At the r²SCAN+rVV10 level, a shorted FeCAP made of (001)-oriented Pca21 HfO2 and Ti(0001) electrodes (8 cation planes thick, hcp Ti strained to fit the film, abrupt single-domain model, polarization counted from cubic fluorite, at the interface that the polarization points away from) (remark: not checked against measurements) shows an interface distance d from the film's terminal cations to the electrode's first atomic layer of 2.74 Å, a buckling Δz of the first electrode plane of 0.28 Å, a Q_Bader/A of the electrode's nearer half of 6.07 e/nm², a Bader atomic charge averaged over the film's outermost O atoms of -1.38 e and a max. height of film O above the film's terminating cation layer of 1.69 Å.
According to r²SCAN+rVV10, MoO2Cl2 adsorbed on a full inhibitor layer of acetic acid (bound by AcOH + OH* → C2H3O2* + H2O; 6.7 per nm²) on a-HfO2 slab with 6.7 surface OH per nm² (1.19 nm² surface unit cell) (remark: one patch of a glass that a learned potential made) has a d_min(Mo_molecule–O_inhibitor) of 2.16 Å, a precursor Mo height relative to the top of the undisturbed layer (highest heavy atom) of 0.4 Å and a q_Bader of the adsorbed molecule of -0.16 e.
According to RPBE//rev-vdW-DF2, the reaction CH2CCH* → CHCCH* + H* on Ru(10-11) has a transition-state energy relative to the adsorbed reactant of 0.37 eV.
According to LAK on r²SCAN geometries, an O atom (bonded to 1 In and 2 Ga; 2.95 Å from the defect) at an O vacancy holding one H (charge +1; as H on metal; the missing O was bonded to 1 In, 1 Ga and 1 Zn; nearest metals Ga at 1.6 Å, Zn at 2.1 Å, In at 2.5 Å, Zn at 3.0 Å and In at 3.6 Å) in a-InGaZnO4 at a low density of 5.24 g/cm³ (remark: such values missed their lab check; a learned potential made the glass) has a C_Q(¹⁷O) of 5.62 MHz.
At the CCSD(T)//ωB97X-D3(BJ) level, the gas-phase dissociative electron attachment e⁻ + InMe → In⁻ + CH3 (remark: not checked against measurements; an atom's spin-orbit lowering may be too small) shows an Eth (thermochemical, 0 K) of 1.90 eV.
According to r²SCAN ΔSCF on r²SCAN+rVV10 geometries, a surface Al atom (bonded to 4 N; 0.8 Å below the surface's top heavy atom; one of 6 alike) of clean AlN(10-10) (remark: its lab check passed, but had no case like this) has a ΔEB(Al 2p3/2) relative to the substrate line of -0.39 eV, an Al 2p3/2 CLS in the initial-state approximation, relative to the substrate peak of -0.55 eV and a final-state (screening) contribution to the Al 2p3/2 binding energy shift from the substrate line of 0.16 eV.
According to r²SCAN+rVV10, a cluster of 2 Ir atoms on Si(100)-(2×1) whose dimers each bear one OH group and one H atom, with the OH groups confined to one side of the row (lowest-energy configuration found, surface reaction allowed) (remark: an atom lies within the surface; it reacts with the surface, and a lower structure may well be missing) has a shortest Ir-Ir bond length in the cluster of 2.93 Å, a shortest adsorbate–Si(surface) distance of 2.26 Å, a net spin magnetization of the cluster by Hirshfeld partitioning of 0.0 μB and an E_adh, frozen free-cluster reference (positive = bound) of 10.68 eV.
At the optB88-vdW//r²SCAN+rVV10 level, the reaction Hf(NMe2)4 → C8H23HfN4* + H* (by C-H scission; Hf(NMe2)4 = tetrakis(dimethylamido)hafnium) at a full inhibitor layer of butanal (bound by butanal → C4H7O* + ½ H2; 5.9 per nm²) on clean molybdenum (110) surface (1.54 nm² surface unit cell) (remark: not checked against measurements; a product has no bond to the surface, and might desorb) shows a reaction energy from the separated reactants to the adsorbed products of 0.38 eV.
According to ωB97M-V//r²SCAN+rVV10, the reaction O-SiMe3* + Hf(NEtMe)4 → O-Hf(NEtMe)3* + SiMe3(NEtMe) (inhibitor's displacement; following O-H* + SiMe3(NMe2) → O-SiMe3* + HNMe2; the grafted Si is bonded to one O of the surface) on SiO2(101) surface (α-cristobalite) bearing 4.9 OH/nm² as single silanols (surface cell area 1.63 nm²) (remark: not checked against measurements; a higher saddle may lie on the way; other bonds change too) has a barrier for the back reaction of the adsorbed products of 2.07 eV.
According to RPBE//rev-vdW-DF2, SiCl adsorbed on the Ni(111) surface (remark: the same calculation in rev-vdW-DF2 missed its lab check) has a formation energy relative to SiH4(g), HCl(g) and H2(g) of -1.66 eV.
At the r²SCAN-D4//ωB97X-D3(BJ) level, the gas-phase ion-pair formation e⁻ + B(SiMe3)Cl2 → BCl2⁻ + SiMe3⁺ + e⁻ (remark: not checked against measurements) shows an Eth (thermochemical, 0 K) of 8.72 eV.
According to rev-vdW-DF2, the dissociation of Ir(cyclo[CCHCHCHCH])(COD)* into Ir(COD)* and cyclo[CCHCHCHCH]* on the Ir(111) surface (cod: 1,5-cyclooctadiene) (remark: the saddle has no imaginary mode on a rigid slab) has an Ir–C distance in the transition state, breaking bond of 2.81 Å, a net Bader charge of the adsorbate at the transition state of 0.07 e and a ZPE(TS) − ZPE(reactant state) of -0.06 eV.
At the r²SCAN+rVV10 level, Ce-substituted Pca2₁ Hf0.5Zr0.5O2, 12.5% of cation sites ((111)-oriented film at 0% biaxial strain, single Hf14Zr14Ce4O64 special quasirandom structure) (remark: not checked against measurements) shows a direction-averaged clamped-strain static permittivity of 25.6, a static relative permittivity εr along the film normal at constant strain of 25.6, a mean optical dielectric constant of 5.17, a long-axis (a) static dielectric constant, strain-clamped of 22.1, a κ along b (static, fixed strain) of 27.0 and a static dielectric tensor component ε33 at fixed strain, with 3 along the polar axis c of 27.7.
According to r²SCAN+rVV10, a TiO2/ZrO2 superlattice (anatase structure, (001) orientation) (1 and 1 cation planes in turn, stress-free, space group C2, the ideal anatase cell's axes a ≤ b) (remark: not checked against measurements) has a polar displacement parallel to a averaged over titanium sites of 0.112 Å, an average polar shift of Ti in the b direction of 0.112 Å and an average c-axis polar displacement of titanium atoms of 0.000 Å.
At the HSE06 level, V_N defect in the interface region of Si3N4 on Si(111) (z = 4.2 Å into a-Si3N4 (z = 0 at interface 2), bonding neighbors: 3 Si) (remark: one site in one model; includes a wider rearrangement of the stack; not converged with the cell's size; this method missed its lab check) shows a mass-weighted structural difference between the equilibrium geometries in charge states +1 and 0 of 2.6 amu^½ Å.
According to DD-PBE0, F_O in amorphous In-Zn oxide (In:Zn = 5:1) (EF at the CBM, chemical potentials referenced to ½F2 and ½O2) (remark: a learned potential made the glass; not checked against measurements; some sites trap no further electrons) has a SD of E_form over sites (charge state +1) of 0.23 eV.